Computed values

tetragonal Cr1 O1 in P4_2/mmc, no. 131 ((001)-plane biaxial strain: -2.4%, cell clamped out of plane) was studied in SCAN0, where its max. atomic spin moment ms equals 3.467 μB.
CuHg2AlTe4 in Pmn21 (-3% uniaxial strain along [100]) was studied in GW (G₀W₀@HSE06), where its calculated electronic band gap equals 0.81 eV.
Within optB86b-vdW, monoclinic Se6 Ta1 Ti2 in C2/m, no. 12 is found to have a calculated electronic band gap of 0.00 eV.
trigonal Ca3 Ga3 O14 Sn2 V1 in P321, no. 150 was studied in DFT (PBEsol), where its median ħω of optical transitions equals 6.365 eV.
Fr3HBr2 in P-3m1 was studied in HSEsol, where its calculated direct gap Eg,dir equals 3.789 eV, its GH equals 5.38 GPa, its polycrystalline Young's modulus (Hill) equals 13.78 GPa, its single-crystal elastic constant C11 equals 15.93 GPa, its single-crystal elastic constant C12 equals 6.29 GPa and its single-crystal elastic constant C13 equals 8.53 GPa.
Within r2SCAN meta-GGA, In4GaB2P7 in Imm2 (+1% biaxial strain in the (010) plane) is found to have a lattice parameter a of 3.852 Å, a b-axis lattice constant of 27.11 Å, a cell parameter along the c axis of 5.510 Å, a D_calc of 4.429 g/cm^3, an average nearest-neighbor distance of 2.267 Å and a shortest B nearest-neighbour distance of 1.977 Å.
Within DFT (PBEsol), rhombohedral Cs1 H5 Rb4 in R-3m, no. 166 is found to have a heat of formation of -0.19 eV/atom.
Within r2SCAN meta-GGA, trigonal Cu1 Ni2 Rh3 in P3m1, no. 156 (remark: doubtful: it includes the strain energy of another functional's geometry) is found to have a heat of formation of 0.08 eV/atom.
Within r2SCAN meta-GGA, monoclinic O6 Sn1 Ta2 in C2/m, no. 12 (biaxial ε∥ = -2.4%, (001) plane) is found to have an electron effective mass of 0.97 m_e.
Within r2SCAN+rVV10, trigonal Br1 Co1 Te1 in P3m1, no. 156 (same cell size and shape as RhTeBr) is found to have an average nearest-neighbor distance of 2.549 Å and a mean bond length between the Co site and its 6 nearest neighbours of 2.550 Å.
W5P4 in I4/m was studied in r2SCAN meta-GGA, where its lattice parameter a equals 9.372 Å, its cell parameter along the c axis equals 3.214 Å, its D_calc equals 12.27 g/cm^3 and its average nearest-neighbor distance equals 2.427 Å.
tetragonal Ba1 O6 Pb2 Zr1 in P4mm, no. 99 was studied in SOGGA11-X, where its calculated electronic band gap equals 3.51 eV.
cubic As1 Pd1 Ru1 in F-43m, no. 216 was studied in PET-OMat-S (machine-learned potential), where its lowest zone-centre optic mode frequency (negative when imaginary) equals 200.1 1/cm.
trigonal Au2 Co1 In1 Pd1 in P3m1, no. 156 (uniaxial [0001] strain of +2%, laterally clamped) was studied in DFT (PBEsol), where its magnetization M equals 0.00 μ_B/atom.
Within HSE06 hybrid DFT, orthorhombic Al3 As1 N2 in Cmc2_1, no. 36 is found to have a calculated electronic band gap of 2.80 eV.
hexagonal Pt1 Sb1 Sr1 in P6_3/mmc, no. 194 was studied in SevenNet-0 (machine-learned potential), where its atomic volume equals 27.7 Å3/atom.